hexagonal tantalum disilicide (space group P6₂22), Sn impurity, chemical-potential range limited by precipitation of the pure elements or by vacancies forming spontaneously, without other compounds as competing phases
functional: PBEsol on r2SCAN geometries
remark: not checked against measurements
activation energy for interstitial diffusion at equilibrium under Ta-rich conditions, referenced to the most stable site: 6.92 eV
activation energy for interstitial diffusion at equilibrium under Si-rich conditions, referenced to the most stable site: 6.04 eV

hexagonal tantalum nitride (space group P6̄2m), Ga impurity, chemical-potential range limited by precipitation of the pure elements or by vacancies forming spontaneously, without other compounds as competing phases
functional: RPBE on r2SCAN geometries
remark: not checked against measurements; may not be converged with the cell's size; this route is in doubt
activation energy for interstitial diffusion at equilibrium under Ta-rich conditions, referenced to the most stable site: 7.52 eV
activation energy for interstitial diffusion at equilibrium under N-rich conditions, referenced to the most stable site: 9.48 eV

Ni2Si (space group Pnma), dissolved Al, rich limits set by the pure elements or spontaneous vacancies, ignoring other compounds
functional: optB86b-vdW on r2SCAN geometries
remark: not checked against measurements
activation energy for interstitial diffusion at equilibrium under Ni-rich conditions, referenced to the most stable site: 5.68 eV
activation energy for interstitial diffusion at equilibrium under Si-rich conditions, referenced to the most stable site: 4.07 eV

orthorhombic rhodium silicide (space group Pnma), Al impurity, chemical-potential range limited by precipitation of the pure elements or by vacancies forming spontaneously, without other compounds as competing phases
functional: PBEsol on r2SCAN geometries
remark: not checked against measurements
activation energy for interstitial diffusion at equilibrium under Rh-rich conditions, referenced to the most stable site: 3.88 eV
activation energy for interstitial diffusion at equilibrium under Si-rich conditions, referenced to the most stable site: 2.45 eV

orthorhombic titanium disilicide (space group Cmcm), Mg impurity, chemical-potential range limited by precipitation of the pure elements or by vacancies forming spontaneously, without other compounds as competing phases
functional: r2SCAN meta-GGA
remark: not checked against measurements
activation energy for interstitial diffusion at equilibrium under Ti-rich conditions, referenced to the most stable site: 6.13 eV
activation energy for interstitial diffusion at equilibrium under Si-rich conditions, referenced to the most stable site: 5.42 eV

trigonal divanadium nitride (space group P3̄1m), Mo impurity, chemical-potential range limited by precipitation of the pure elements or by vacancies forming spontaneously, without other compounds as competing phases
functional: optB86b-vdW on r2SCAN geometries
remark: not checked against measurements
activation energy for interstitial diffusion at equilibrium under V-rich conditions, referenced to the most stable site: 6.16 eV
activation energy for interstitial diffusion at equilibrium under N-rich conditions, referenced to the most stable site: 7.80 eV

hexagonal titanium (space group P6₃/mmc), Be impurity
functional: PBEsol on r2SCAN geometries
remark: the same calculation in r2SCAN missed its lab check
equilibrium interstitial diffusion activation energy Q, measured from its lowest-energy site: 1.85 eV

cubic hafnium carbide (space group Fm3̄m), Si impurity, chemical-potential range limited by precipitation of the pure elements or by vacancies forming spontaneously, without other compounds as competing phases
functional: RPBE on r2SCAN geometries
remark: not checked against measurements
activation energy for interstitial diffusion at equilibrium under Hf-rich conditions, referenced to the most stable site: 5.84 eV
activation energy for interstitial diffusion at equilibrium under C-rich conditions, referenced to the most stable site: 4.72 eV

hexagonal niobium nitride (space group P6̄m2), Os impurity, chemical-potential range limited by precipitation of the pure elements or by vacancies forming spontaneously, without other compounds as competing phases
functional: RPBE on r2SCAN geometries
remark: not checked against measurements
activation energy for interstitial diffusion at equilibrium under Nb-rich conditions, referenced to the most stable site: 8.14 eV
activation energy for interstitial diffusion at equilibrium under N-rich conditions, referenced to the most stable site: 10.05 eV